Relaxed structures from a DFT study of these cases:
- an O vacancy with added 2 F near the interface of orthorhombic HfO2(100) on amorphous SiO2
- an O vacancy near the interface of orthorhombic HfO2(100) on amorphous SiO2

They can include metastable forms and reference structures, such as a clean host or a free molecule. Learned potentials proposed many of the starting structures, and made any amorphous part.

A periodic cell (F2Hf50O173Si37), relaxed in r2SCAN:
262
Lattice="11.2608 0 0 0.0512 11.2991 0 0 0 25.829" pbc="T T T"
O 9.638 8.007 0.02
O 11.162 10.25 0.033
O 6.709 1.092 0.118
O 2.868 6.036 0.205
O 4.928 7.654 0.225
O 9.272 1.915 0.283
O 7.229 8.857 0.268
O 4.864 4.162 0.415
O 0.322 6.78 0.356
O 2.449 10.938 0.394
Hf 2.41 1.861 0.944
Hf 9.071 4.13 0.941
Hf 1.081 4.966 0.945
Hf 3.545 9.313 1.096
Hf 11.251 8.605 1.193
Hf 6.808 10.71 1.242
Hf 5.884 2.805 1.339
Hf 4.624 5.885 1.302
Hf 10.426 0.634 1.432
Hf 8.198 7.405 1.412
O 8.759 10.716 1.742
O 4.232 1.609 1.778
O 10.862 3.695 1.833
O 6.559 6.205 1.877
O 1.849 8.44 1.901
O 7.676 3.336 2.406
O 2.021 3.418 2.421
O 5.326 10.068 2.393
O 0.954 1.109 2.453
O 8.864 5.603 2.571
O 4.152 7.901 2.649
O 9.9 7.919 2.563
O 6.476 1.029 2.705
O 3.238 5.587 2.687
O 10.998 10.212 2.675
O 5.299 4 3.027
O 0.73 6.109 2.958
O 7.487 8.64 3.003
O 3.024 10.685 3.025
O 9.77 1.631 3.115
Hf 4.607 0.529 3.596
Hf 0.27 2.857 3.605
Hf 7.037 5.112 3.637
Hf 2.417 7.312 3.615
Hf 9.246 9.675 3.713
Hf 7.924 1.824 4.006
Hf 3.423 4.071 4.016
Hf 10.271 6.293 4.012
Hf 5.636 8.572 3.958
Hf 1.267 10.853 3.977
O 3.475 1.969 4.448
O 10.295 4.227 4.511
O 5.799 6.506 4.476
O 1.244 8.761 4.504
O 8.065 11.066 4.521
O 0.505 1.304 5.025
O 7.271 3.569 5.044
O 5.042 10.327 5.008
O 2.731 5.82 5.125
O 9.528 8.093 5.053
O 1.667 3.553 5.202
O 8.433 5.821 5.199
O 3.922 8.062 5.242
O 6.144 1.305 5.278
O 10.671 10.355 5.255
O 4.654 4.26 5.715
O 0.158 6.52 5.733
O 6.917 8.799 5.686
O 2.443 11.054 5.721
O 9.117 2.025 5.758
Hf 2.289 1.81 6.263
Hf 9.074 4.085 6.276
Hf 4.552 6.34 6.264
Hf 0.07 8.617 6.262
Hf 6.825 10.864 6.257
Hf 10.322 0.643 6.608
Hf 5.841 2.88 6.63
Hf 1.354 5.128 6.647
Hf 8.09 7.415 6.587
Hf 3.622 9.648 6.601
O 6.397 6.224 7.104
O 1.904 8.512 7.125
O 4.12 1.73 7.15
O 10.897 3.957 7.157
O 8.638 10.787 7.167
O 0.834 1.146 7.608
O 9.868 7.944 7.641
O 5.387 10.199 7.621
O 7.616 3.428 7.694
O 3.148 5.646 7.684
O 8.752 5.671 7.817
O 4.249 7.945 7.843
O 11.004 10.189 7.821
O 6.511 1.139 7.905
O 1.996 3.379 7.884
O 0.76 6.239 8.348
O 7.502 8.534 8.339
O 9.745 1.73 8.418
O 5.251 3.947 8.389
O 3.049 10.782 8.36
Hf 4.736 0.63 8.887
Hf 0.196 2.875 8.927
Hf 6.92 5.206 8.883
Hf 2.48 7.424 8.877
Hf 9.207 9.713 8.868
Hf 10.167 6.408 9.18
Hf 1.211 10.825 9.18
Hf 7.893 1.922 9.304
Hf 3.421 4.083 9.286
Hf 5.674 8.646 9.265
O 5.652 6.561 9.671
O 1.189 8.755 9.658
O 10.282 4.33 9.819
O 3.567 1.976 9.909
O 8.225 11.205 9.975
O 0.66 1.274 10.164
O 2.706 5.835 10.23
O 9.546 8.152 10.23
O 5.111 10.418 10.201
O 7.256 3.702 10.372
O 8.371 5.95 10.377
O 10.649 10.387 10.381
O 6.128 1.446 10.549
O 1.637 3.545 10.535
O 3.852 8.174 10.531
O 4.614 4.291 11.012
O 11.257 6.544 11.012
O 6.913 8.875 10.959
O 9.066 2.172 11.061
O 2.294 10.851 11.084
Hf 2.306 1.625 11.421
Hf 4.417 6.383 11.432
Hf 0.101 8.65 11.433
Hf 8.988 4.239 11.46
Hf 6.623 10.9 11.597
Hf 9.749 0.369 11.733
Hf 1.191 5.192 11.823
Hf 8.187 7.528 11.841
Hf 5.872 3.041 12.064
O 6.346 6.297 12.144
O 1.79 8.261 12.298
Hf 3.323 9.499 12.292
O 10.827 3.836 12.423
O 8.328 10.834 12.572
F 0.579 1.27 12.697
O 2.951 5.773 12.784
O 3.502 0.947 12.907
O 9.86 8.156 12.879
O 10.907 10.329 12.95
O 8.774 5.749 12.953
O 6.099 1.243 13.057
O 1.831 3.176 13.14
O 5.184 10.319 13.063
O 7.439 3.764 13.184
O 4.591 7.675 13.169
Si 0.1 2.708 13.449
F 9.849 1.834 13.459
O 4.47 3.366 13.501
Si 6.071 7.147 13.569
O 7.271 8.18 13.559
O 0.734 5.795 13.726
Si 4.819 0.49 13.75
Si 10.297 9.256 14.019
Si 7.812 5.097 14.119
O 2.738 9.823 14.186
Si 3.068 3.415 14.286
Si 2.216 6.049 14.281
O 6.467 5.924 14.607
O 0.321 8.704 14.809
O 0.186 2.756 15.021
O 2.807 4.785 15.101
O 9.179 9.579 15.141
O 2.512 7.359 15.152
Si 1.898 8.864 15.16
O 4.819 0.675 15.371
O 2.857 2.261 15.409
O 8.724 4.939 15.443
O 0.436 0.277 16.036
Si 4.113 1.823 16.317
Si 11.169 1.779 16.271
O 9.539 7.311 16.408
O 9.568 1.675 16.524
O 5.023 3.175 16.487
Si 9.22 8.895 16.624
Si 9.418 5.725 16.693
O 1.836 9.438 16.694
O 10.794 4.941 17.055
O 7.473 3.09 17.218
Si 0.625 10.399 17.165
O 7.794 9.09 17.421
O 10.461 9.619 17.402
O 0.606 2.563 17.501
Si 6.022 3.596 17.689
O 3.691 1.388 17.829
Si 8.674 2.185 17.769
O 6.083 5.166 18.117
O 8.614 5.574 18.072
Si 11.038 3.78 18.177
O 8.03 0.928 18.548
O 0.995 11.181 18.534
O 9.652 3.091 18.706
Si 7.072 8.894 18.887
O 5.57 2.754 18.993
Si 7.327 5.802 18.983
O 5.454 9.044 19.157
Si 4.259 1.86 19.294
O 7.304 7.367 19.321
O 0.618 4.337 19.403
O 1.247 6.915 19.713
Si 8.415 0.119 19.89
O 7.782 9.958 19.88
O 9.997 0.013 19.968
Si 0.326 10.926 19.98
O 4.722 0.557 20.107
O 0.461 9.35 20.212
O 3.296 2.682 20.333
O 7.477 5.043 20.395
Si 1.147 5.45 20.401
O 3.051 8.769 20.367
Si 1.536 8.24 20.605
Si 4.662 8.793 20.574
O 2.627 5.114 20.921
O 0.968 0.496 21.132
O 7.958 0.971 21.165
O 5.082 4.375 21.152
O 5.131 7.434 21.326
Si 3.575 3.914 21.388
Si 4.691 0.193 21.687
Si 6.576 4.632 21.668
O 0.18 5.526 21.7
O 5.056 9.919 21.675
O 1.165 7.908 22.151
O 3.264 0.468 22.334
O 7.202 3.286 22.278
Si 7.241 1.688 22.387
Si 1.695 0.696 22.542
O 5.758 1.065 22.527
O 6.48 5.791 22.801
Si 0.472 6.616 22.862
Si 5.432 7.028 22.869
O 3.408 3.671 22.992
O 1.403 2.171 23.142
O 4.065 6.682 23.647
O 8.107 1.408 23.736
O 10.362 6.808 23.685
O 6.144 8.229 23.721
O 1.249 10.909 23.651
O 1.601 6.167 23.912
Si 2.539 2.871 24.108
Si 2.814 6.955 24.672
O 3.332 1.756 24.947
Si 7.911 1.932 25.23
O 2.632 8.487 25.157
Si 5.855 8.688 25.225
Si 1.151 11.089 25.236
Si 10.137 6.457 25.265
O 1.893 3.598 25.47
O 10.631 4.8 25.495
O 7.42 3.433 25.592
O 5.184 10.114 25.609
O 0.594 1.259 25.756
O 8.593 5.91 25.804

A periodic cell (F2Hf50O173Si37, charge +2), relaxed in r2SCAN:
262
Lattice="11.2608 0 0 0.0512 11.2991 0 0 0 25.829" pbc="T T T"
O 9.646 8.003 0.021
O 11.166 10.254 0.043
O 6.708 1.097 0.123
O 2.865 6.025 0.179
O 4.917 7.667 0.241
O 9.269 1.926 0.297
O 7.228 8.86 0.272
O 4.861 4.18 0.413
O 0.325 6.782 0.361
O 2.465 10.95 0.369
Hf 2.392 1.865 0.971
Hf 9.064 4.127 0.951
Hf 1.074 4.974 0.982
Hf 3.575 9.356 1.149
Hf 11.257 8.611 1.199
Hf 6.811 10.716 1.239
Hf 5.88 2.808 1.335
Hf 4.628 5.9 1.309
Hf 10.422 0.636 1.431
Hf 8.194 7.407 1.415
O 8.758 10.717 1.747
O 4.223 1.616 1.785
O 10.859 3.698 1.845
O 6.56 6.209 1.88
O 1.863 8.45 1.893
O 7.667 3.339 2.413
O 2.013 3.413 2.434
O 5.33 10.074 2.403
O 0.952 1.108 2.457
O 8.86 5.605 2.578
O 9.897 7.924 2.562
O 6.471 1.038 2.707
O 3.207 5.588 2.66
O 4.155 7.902 2.671
O 11 10.213 2.68
O 5.288 4.021 3.019
O 0.721 6.12 2.957
O 7.485 8.638 3.014
O 3.026 10.683 3.008
O 9.768 1.631 3.121
Hf 4.616 0.538 3.608
Hf 0.257 2.857 3.619
Hf 7.036 5.114 3.641
Hf 2.417 7.311 3.625
Hf 9.241 9.68 3.712
Hf 7.922 1.827 4.009
Hf 3.421 4.076 4.008
Hf 10.262 6.3 4.015
Hf 5.642 8.573 3.976
Hf 1.265 10.856 3.981
O 3.476 1.974 4.454
O 10.294 4.235 4.52
O 5.798 6.511 4.482
O 1.249 8.766 4.506
O 8.058 11.069 4.53
O 0.506 1.303 5.031
O 7.269 3.572 5.047
O 5.038 10.332 5.026
O 2.735 5.82 5.114
O 9.524 8.098 5.057
O 1.665 3.554 5.207
O 8.43 5.826 5.207
O 6.135 1.31 5.28
O 3.918 8.064 5.26
O 10.672 10.359 5.258
O 4.651 4.261 5.714
O 0.164 6.529 5.731
O 6.912 8.805 5.706
O 2.45 11.057 5.718
O 9.118 2.031 5.761
Hf 2.295 1.813 6.265
Hf 9.069 4.091 6.28
Hf 4.555 6.337 6.266
Hf 0.06 8.62 6.261
Hf 6.822 10.872 6.264
Hf 10.32 0.649 6.607
Hf 5.838 2.886 6.633
Hf 1.35 5.13 6.639
Hf 8.089 7.415 6.591
Hf 3.626 9.655 6.613
O 6.398 6.23 7.111
O 1.893 8.534 7.143
O 4.118 1.736 7.174
O 10.894 3.969 7.164
O 8.635 10.796 7.173
O 0.833 1.149 7.608
O 9.863 7.948 7.647
O 7.613 3.434 7.697
O 3.14 5.653 7.676
O 5.395 10.203 7.664
O 8.755 5.675 7.827
O 10.997 10.187 7.827
O 6.506 1.144 7.908
O 1.996 3.385 7.889
O 4.244 7.952 7.857
O 0.759 6.253 8.344
O 9.749 1.74 8.42
O 5.252 3.965 8.388
O 7.499 8.536 8.355
O 3.051 10.796 8.359
Hf 4.734 0.634 8.902
Hf 0.196 2.892 8.924
Hf 6.919 5.215 8.886
Hf 2.476 7.414 8.868
Hf 9.196 9.719 8.865
Hf 10.172 6.416 9.185
Hf 1.206 10.854 9.159
Hf 7.896 1.926 9.295
Hf 3.426 4.089 9.284
Hf 5.672 8.655 9.275
O 5.655 6.587 9.676
O 1.212 8.767 9.694
O 10.315 4.356 9.848
O 3.582 1.988 9.933
O 8.214 11.201 9.981
O 0.659 1.296 10.162
O 2.716 5.838 10.222
O 9.556 8.164 10.239
O 5.034 10.419 10.294
O 7.262 3.701 10.363
O 8.381 5.952 10.379
O 10.649 10.404 10.381
O 6.137 1.44 10.542
O 1.65 3.547 10.538
O 3.84 8.186 10.543
O 4.633 4.309 11.01
O 0.045 6.592 11.018
O 6.91 8.889 10.968
O 2.275 10.882 11.028
O 9.064 2.171 11.06
Hf 2.297 1.64 11.422
Hf 4.422 6.382 11.443
Hf 0.067 8.698 11.431
Hf 8.982 4.237 11.469
Hf 6.657 10.912 11.606
Hf 9.764 0.389 11.745
Hf 1.172 5.178 11.808
Hf 8.179 7.515 11.835
Hf 5.877 3.034 12.041
O 6.356 6.292 12.141
Hf 3.455 9.624 12.14
O 1.862 8.371 12.28
O 10.822 3.825 12.429
O 8.353 10.84 12.589
F 0.548 1.251 12.683
O 2.932 5.773 12.763
O 3.499 0.784 12.874
O 9.846 8.144 12.867
O 6.099 1.233 13.044
O 8.775 5.741 12.953
O 10.912 10.294 12.951
O 1.818 3.129 13.14
O 5.24 10.283 13.114
O 7.432 3.759 13.174
O 4.599 7.658 13.169
O 4.42 3.266 13.446
F 9.831 1.831 13.469
Si 0.082 2.694 13.46
Si 6.073 7.133 13.576
O 7.272 8.176 13.56
O 0.735 5.786 13.721
Si 4.845 0.47 13.762
Si 10.272 9.229 14.024
O 2.628 9.736 14.031
Si 7.819 5.082 14.126
Si 3.051 3.361 14.285
Si 2.223 6.013 14.273
O 6.474 5.913 14.607
O 0.297 8.628 14.783
O 0.176 2.751 15.028
O 2.823 4.748 15.076
O 2.521 7.325 15.141
Si 1.864 8.801 15.121
O 9.177 9.572 15.149
O 4.812 0.656 15.374
O 2.846 2.216 15.408
O 8.732 4.92 15.439
O 0.425 0.275 16.023
Si 4.106 1.806 16.331
Si 11.147 1.772 16.28
O 9.536 7.298 16.395
O 9.549 1.663 16.527
O 5.006 3.163 16.477
Si 9.232 8.881 16.637
O 1.872 9.467 16.605
Si 9.417 5.713 16.697
O 10.794 4.931 17.053
Si 0.649 10.398 17.143
O 7.455 3.083 17.209
O 7.822 9.098 17.439
O 10.509 9.584 17.38
O 0.592 2.546 17.509
Si 6.007 3.596 17.683
O 3.683 1.373 17.838
Si 8.654 2.182 17.772
O 6.072 5.167 18.102
O 8.604 5.57 18.066
Si 11.027 3.77 18.181
O 1.053 11.142 18.518
O 8.007 0.934 18.562
O 9.635 3.092 18.701
Si 7.091 8.901 18.904
O 5.548 2.762 18.989
Si 7.315 5.801 18.974
O 5.473 9.072 19.169
Si 4.246 1.86 19.302
O 7.296 7.365 19.316
O 0.618 4.328 19.398
O 1.236 6.92 19.697
O 10.031 0.044 19.9
Si 8.441 0.122 19.889
O 7.821 9.953 19.897
Si 0.35 10.924 19.959
O 4.711 0.564 20.123
O 0.455 9.351 20.222
O 3.277 2.684 20.336
O 7.461 5.038 20.385
Si 1.143 5.454 20.382
O 3.053 8.767 20.353
Si 1.538 8.239 20.594
Si 4.663 8.804 20.57
O 2.626 5.132 20.906
O 1.001 0.486 21.118
O 8.016 0.962 21.184
O 5.077 4.362 21.171
O 5.139 7.442 21.318
Si 3.561 3.924 21.377
Si 4.7 0.198 21.701
Si 6.577 4.624 21.665
O 0.171 5.524 21.68
O 5.033 9.92 21.692
O 1.179 7.901 22.146
O 7.216 3.284 22.274
O 3.286 0.501 22.379
Si 7.269 1.685 22.383
Si 1.705 0.683 22.537
O 5.79 1.054 22.528
O 6.481 5.788 22.799
Si 0.466 6.611 22.838
Si 5.446 7.032 22.853
O 3.364 3.698 22.986
O 1.391 2.143 23.174
O 4.066 6.697 23.632
O 1.257 10.893 23.648
O 8.124 1.416 23.745
O 10.363 6.804 23.679
O 6.143 8.227 23.729
O 1.591 6.148 23.895
Si 2.516 2.891 24.1
Si 2.807 6.931 24.633
O 3.365 1.82 24.97
Si 7.911 1.939 25.23
O 2.604 8.451 25.183
Si 5.85 8.688 25.228
Si 1.148 11.09 25.228
Si 10.14 6.454 25.251
O 1.87 3.601 25.48
O 10.637 4.802 25.511
O 7.413 3.437 25.605
O 5.176 10.114 25.623
O 0.598 1.261 25.759
O 8.601 5.909 25.808

A periodic cell (F2Hf50O173Si37, charge +1, net moment 1 μB), relaxed in r2SCAN:
262
Lattice="11.2608 0 0 0.0512 11.2991 0 0 0 25.829" pbc="T T T"
O 11.157 10.234 0.028
O 6.701 1.083 0.134
O 2.854 6.016 0.157
O 4.918 7.656 0.21
O 9.267 1.904 0.293
O 0.322 6.759 0.32
O 7.226 8.843 0.263
O 4.846 4.133 0.421
O 2.444 10.92 0.386
Hf 2.412 1.843 0.925
Hf 9.072 4.113 0.937
Hf 1.079 4.949 0.918
Hf 3.541 9.294 1.069
Hf 11.253 8.581 1.168
Hf 6.808 10.693 1.238
Hf 5.887 2.791 1.344
Hf 4.616 5.878 1.256
Hf 10.433 0.616 1.422
Hf 8.196 7.387 1.394
O 8.76 10.701 1.743
O 4.23 1.592 1.775
O 10.866 3.689 1.835
O 6.551 6.183 1.862
O 1.85 8.424 1.889
O 0.959 1.098 2.446
O 7.685 3.323 2.411
O 2.03 3.406 2.421
O 5.335 10.063 2.402
O 9.9 7.908 2.543
O 8.864 5.594 2.573
O 4.158 7.901 2.649
O 6.481 1.022 2.714
O 3.252 5.579 2.659
O 11.009 10.196 2.669
O 0.737 6.11 2.945
O 5.311 3.973 3.042
O 7.491 8.621 3.004
O 3.031 10.678 3.03
O 9.781 1.617 3.116
Hf 4.611 0.519 3.587
Hf 0.282 2.847 3.592
Hf 7.04 5.103 3.625
Hf 2.421 7.303 3.595
Hf 9.247 9.668 3.693
Hf 7.936 1.817 3.998
Hf 3.437 4.067 3.997
Hf 10.28 6.289 3.996
Hf 5.64 8.569 3.955
Hf 1.275 10.845 3.968
O 3.495 1.963 4.462
O 10.319 4.226 4.513
O 5.818 6.505 4.474
O 1.265 8.758 4.505
O 8.071 11.058 4.522
O 0.526 1.298 5.026
O 7.293 3.566 5.045
O 9.543 8.089 5.041
O 5.056 10.332 5.03
O 2.754 5.815 5.098
O 1.684 3.549 5.207
O 8.449 5.818 5.204
O 6.159 1.308 5.294
O 3.944 8.062 5.261
O 10.685 10.352 5.251
O 4.669 4.255 5.718
O 0.181 6.523 5.724
O 6.925 8.802 5.701
O 2.463 11.051 5.732
O 9.141 2.026 5.758
Hf 0.087 8.615 6.245
Hf 2.323 1.808 6.251
Hf 9.096 4.085 6.261
Hf 4.582 6.329 6.253
Hf 6.837 10.87 6.257
Hf 10.349 0.642 6.586
Hf 5.872 2.884 6.629
Hf 1.382 5.132 6.623
Hf 8.103 7.412 6.569
Hf 3.654 9.653 6.608
O 6.425 6.213 7.111
O 1.921 8.535 7.137
O 8.659 10.802 7.143
O 4.128 1.763 7.206
O 10.911 3.973 7.173
O 0.858 1.155 7.607
O 3.165 5.656 7.645
O 9.876 7.953 7.627
O 7.648 3.438 7.693
O 5.42 10.219 7.683
O 8.792 5.674 7.836
O 11.018 10.194 7.825
O 6.512 1.177 7.92
O 2.013 3.394 7.896
O 4.276 7.961 7.874
O 0.787 6.273 8.335
O 7.515 8.53 8.347
O 9.771 1.749 8.427
O 5.301 3.967 8.408
O 3.08 10.797 8.372
Hf 2.497 7.422 8.847
Hf 9.187 9.733 8.845
Hf 4.742 0.651 8.937
Hf 0.222 2.89 8.906
Hf 6.978 5.213 8.889
Hf 1.234 10.864 9.138
Hf 10.198 6.452 9.168
Hf 7.924 1.915 9.29
Hf 3.483 4.025 9.275
Hf 5.702 8.688 9.282
O 5.734 6.614 9.687
O 1.259 8.796 9.703
O 10.465 4.403 9.909
O 8.121 11.178 9.86
O 3.553 1.957 9.981
O 0.616 1.287 10.166
O 2.783 5.799 10.153
O 9.589 8.18 10.22
O 5.044 10.437 10.34
O 7.353 3.703 10.366
O 8.461 5.941 10.392
O 10.641 10.425 10.367
O 6.183 1.46 10.562
O 1.683 3.516 10.552
O 3.872 8.181 10.564
O 4.685 4.298 11.025
O 0.124 6.673 11.005
O 6.955 8.912 10.981
O 9.161 2.189 11.122
O 2.257 10.907 11.052
Hf 4.505 6.37 11.414
Hf 0.096 8.746 11.412
Hf 2.205 1.653 11.54
Hf 9.108 4.24 11.514
Hf 1.214 5.183 11.635
Hf 6.795 10.937 11.619
Hf 10.088 0.502 11.744
Hf 8.199 7.51 11.821
Hf 6 3.032 12.018
O 6.418 6.243 12.15
Hf 3.515 9.678 12.072
O 1.891 8.445 12.375
O 10.904 3.998 12.547
O 8.53 11.041 12.511
O 2.848 5.965 12.61
F 0.484 1.326 12.652
O 9.85 8.189 12.823
O 3.534 0.844 12.878
O 6.175 1.224 13.05
O 8.841 5.767 12.977
O 10.988 10.289 12.966
O 5.255 10.3 13.107
O 7.576 3.73 13.183
O 4.647 7.555 13.223
O 1.957 3.337 13.265
O 4.617 3.259 13.455
Si 6.138 7.073 13.598
O 7.306 8.144 13.555
Si 4.884 0.5 13.743
O 0.849 5.599 13.759
Si 0.446 3.852 14.036
Si 10.251 9.254 14.002
O 2.57 9.78 13.955
Si 7.915 5.061 14.138
Si 2.392 6.102 14.198
Si 3.292 3.49 14.303
O 10.825 2.583 14.615
O 6.563 5.861 14.629
O 0.236 8.594 14.782
O 3.315 4.991 14.904
O 2.471 7.4 15.109
Si 1.798 8.87 15.074
O 9.129 9.588 15.109
O 4.812 0.688 15.361
O 2.918 2.365 15.403
O 8.851 4.917 15.448
F 1.048 4.171 15.504
O 0.254 0.3 15.873
Si 10.87 1.779 16.026
Si 4.12 1.831 16.334
O 9.459 7.337 16.425
O 9.328 1.582 16.484
O 5.013 3.187 16.514
O 1.802 9.589 16.529
Si 9.166 8.927 16.615
Si 9.371 5.761 16.759
Si 0.551 10.499 17.055
O 0.386 2.558 17.224
O 10.741 5.062 17.237
O 7.42 3.145 17.279
O 10.441 9.645 17.336
O 7.758 9.136 17.432
Si 5.965 3.625 17.748
O 3.67 1.37 17.824
Si 8.576 2.163 17.788
O 8.463 5.565 18.047
Si 10.991 3.726 18.134
O 5.962 5.187 18.198
O 0.939 11.264 18.427
O 7.933 0.935 18.606
O 9.615 3.038 18.683
Si 7.032 8.907 18.898
O 5.524 2.738 19.021
Si 7.238 5.819 19.024
O 5.409 9.021 19.142
Si 4.227 1.824 19.305
O 7.286 7.386 19.338
O 0.66 4.145 19.369
O 1.16 6.794 19.629
Si 8.397 0.1 19.908
O 7.722 9.959 19.913
Si 0.318 10.89 19.88
O 10.029 11.239 19.898
O 0.503 9.304 19.989
O 4.697 0.51 20.092
O 3.261 2.634 20.344
Si 1.111 5.333 20.341
O 3.02 8.602 20.313
O 7.432 5.048 20.423
Si 1.473 8.141 20.486
Si 4.617 8.719 20.55
O 2.605 5.08 20.876
O 0.961 0.39 21.088
O 8.034 0.946 21.213
O 5.051 4.339 21.171
O 5.156 7.386 21.306
Si 3.539 3.884 21.379
Si 4.662 0.139 21.673
Si 6.541 4.597 21.692
O 0.157 5.427 21.655
O 4.948 9.854 21.663
O 1.016 7.874 22.024
O 3.248 0.47 22.323
O 7.166 3.241 22.279
Si 7.237 1.643 22.394
Si 1.668 0.646 22.504
O 5.772 0.972 22.5
O 6.449 5.746 22.836
Si 0.417 6.566 22.786
Si 5.429 7.007 22.86
O 3.346 3.658 22.981
O 1.359 2.12 23.11
O 4.047 6.697 23.626
O 10.322 6.739 23.645
O 1.24 10.872 23.636
O 6.147 8.212 23.709
O 8.09 1.383 23.756
O 1.576 6.197 23.839
Si 2.488 2.832 24.079
Si 2.782 6.952 24.631
O 3.298 1.729 24.922
O 2.611 8.479 25.147
Si 7.904 1.919 25.239
Si 10.128 6.429 25.235
Si 5.857 8.682 25.208
Si 1.148 11.067 25.219
O 1.864 3.571 25.449
O 10.625 4.774 25.486
O 7.412 3.42 25.603
O 5.188 10.107 25.603
O 0.589 1.236 25.748
O 8.588 5.887 25.8
O 9.636 7.981 25.824
